Crystal & Symmetry & Case & Method & Remark & Result \\
\hline
Ge(110), with one H on each top Ge atom & - & etch step (*Ge)(*GeH)2GeH + HBr(g) → (*GeH)2GeHBr + *GeH (HBr breaking the Ge-Ge back bond), 1.36 nm² cell & RPBE//r2SCAN+rVV10 & not checked against measurements & reactant adsorption energy (negative if bound) 0.04 eV; energy change on forming the product from the separated reactants 0.15 eV \\
the gas-phase dissociation SF5Br → SF5 + Br & - & - & CCSD(T)//ωB97X-D3(BJ) & not checked against measurements & bond strength (BDE, 0 K) 1.91 eV \\
diffusion of the Si vacancy along the coincidence interface of Si-terminated CoSi2(111) with two sheets of graphene & - & matched at 3:7 surface cells, rotated by 10.9°, graphene strained by 0.1% and 0.1% & rev-vdW-DF2 & the same calculation in r2SCAN missed its lab check; an idealized interface & ΔE_seg (reference: same defect in bulk CoSi2, negative = segregation favored) -0.60 eV \\
(-111)-oriented monoclinic HfO2 after surface hydroxylation (2.3 × 10¹⁴ terminal and 2.3 × 10¹⁴ bridging OH groups/cm²) & - & C atom (in C5O5W; bonded to O and W; C-O 1.14 Å, C-W 2.07 Å; one of 4 alike) of the adsorbed product of the step W(CO)6 → W(CO)5* + CO, coverage 0.76 per nm² & HSE06 ΔSCF on r2SCAN+rVV10 geometries & its lab check passed, but had no case like this; the product may have lower forms & C 1s binding energy (referenced to the vacuum level of the adsorbate-free surface, calibrated to one measured line) 292.53 eV \\
zinc-blende GaP & F-43m & substitutional Si on the Ga site adjacent to a H interstitial (Si_Ga–H_i), charge 0, C3v symmetry, local vibrational mode: the 2nd highest of 4, a bend or wag of H across its bond to Si, 2-fold degenerate & DFT (r2SCAN) & - & harmonic frequency ω 960 1/cm; vibrational wavenumber in the harmonic approximation using a cell with 64 sites and a single k point 980 1/cm; harmonic wavenumber with deuterium substituted for the hydrogen atom of the defect 687 1/cm \\
4H-SiC & - & substitutional Ag on the Si site (AgSi), 4H polytype, charge 0, spin 3/2, on the hexagonal site of Si, about C3v symmetry, nucleus: Si with 4 C at 1.84 to 1.89 Å, 3.11 Å from the atom with the most spin, mean of 6 alike & hybrid DFT (HSE06) & the isotropic part lacks core polarization & ²⁹Si Fermi contact term 6.10 MHz; anisotropic HF interaction constant b for ²⁹Si (defined by A∥ = a + 2b) -0.26 MHz \\
melt-quenched amorphous InGaZnO4 (quench rate 3 K/ps) & - & O atom (bonded to 1 In, 1 Ga and 1 Zn; 2.44 Å from the defect) at an O vacancy holding one H (charge -1; as H on metal; the missing O was bonded to 1 In, 1 Ga and 2 Zn; nearest metals Zn at 1.3 Å, Ga at 1.9 Å, Zn at 1.9 Å, In at 2.6 Å and Ga at 3.2 Å) & LAK on r2SCAN geometries & such values missed their lab check; a learned potential made the glass; it may ionize in a larger cell; metals trap two of the electrons, and in HSE06 such forms are almost never as stable as charge +1 & ¹⁷O NMR quadrupolar coupling parameter C_Q 3.86 MHz \\
baddeleyite (ZrO2) & - & substitutional Ca on the Zr site adjacent to substitutional Cl on the O site (CaZr–ClO), charge -1, on the O site with 3 Zr at 2.05 to 2.16 Å & DFT (r2SCAN) & such values missed their lab check & O 1s ΔBE (initial state, defective minus perfect crystal, 2-atom average at 2.2 Å from the defect center) -0.54 eV; ΔEB(O 1s) w.r.t. perfect bulk (initial-state approx., 1 atom, 2.3 Å from defect center) -0.46 eV; ΔEB(O 1s) w.r.t. perfect bulk (initial-state approx., 1 atom, 2.6 Å from defect center) -0.68 eV; ΔEB(O 1s) w.r.t. perfect bulk (initial-state approx., 1 atom, 3.0 Å from defect center) -0.25 eV; O 1s ΔBE (initial state, defective minus perfect crystal, 2-atom average at 3.4 Å from the defect center) -0.56 eV; O 1s ΔBE (initial state, defective minus perfect crystal, 2-atom average at 3.5 Å from the defect center) -0.21 eV \\
diffusion of the pair of substitutional Al and a vacancy on Ti sites along the (011) twin boundary in C54 TiSi2 & - & with a the shortest axis and c the longest & RPBE & not checked against measurements; a path might leave an antisite behind & migration barrier Em, [100] direction 3.73 eV; migration barrier along the easiest direction, referenced to bulk -1.01 eV; migration barrier in the easiest direction minus the bulk's, plus the segregation energy -1.90 eV \\
a-InZnO (In:Zn = 1:2) & - & hydroxyl's O at interstitial H (charge -1; with two electrons trapped on metals) & r2SCAN ΔSCF & a learned potential made the glass; without the cell's charged background, about 0.2 eV higher per unit of positive charge; most sites may ionize in a larger cell; most sites include a lasting rearrangement of the glass; most sites are probably less stable than at charge +1 & mean O 1s core-level binding-energy shift over 29 sites (relative to the O mean in the defect-free film) 1.31 eV; O 1s chemical shift with respect to the average O 1s binding energy in the defect-free film, lowest of 29 sites 0.55 eV; ΔBE(O 1s) relative to the O mean in the defect-free film (max of 29 sites) 2.10 eV; chemical shift of the O 1s binding energy with respect to its average in the defect-free film, averaged over the 5 O atoms bound to 2 In and 1 Zn 1.15 eV; chemical shift of the O 1s binding energy with respect to its average in the defect-free film, averaged over the 4 O atoms bound to 1 In and 1 Zn 1.06 eV; chemical shift of the O 1s binding energy with respect to its average in the defect-free film, averaged over the 8 O atoms bound to 1 In and 2 Zn 1.43 eV \\
(0001)-oriented SiO2 in the α-quartz phase with an uncovered, siloxane-bridged surface & - & reaction SiH2(NEt2)2 → SiH2(NEt2)* + NEt2* (dissociative adsorption), 1.44 nm² cell & r2SCAN+rVV10 & another bond may react more easily; may be largely strain; charges from the smooth valence density & total Bader charge of the incoming gas-phase atoms with the products adsorbed 0.16 e \\
a-GaZnO (Ga:Zn = 5:1) & - & O atom (bonded to 3 Ga at 1.89 to 1.94 Å) (the higher in coupling of 2 such), defect-free, quenched sample 6 & r2SCAN with semicore states & such values missed their lab check; a learned potential made the glass & ¹⁷O NMR quadrupolar coupling parameter C_Q 6.83 MHz \\